Computed values

When cesium indium chloride (Cs₂InCl₅) (P4/mmm, tetragonal) is calculated with SevenNet-l3i5 (machine-learned potential), the volume is 38.4 Å³ per atom.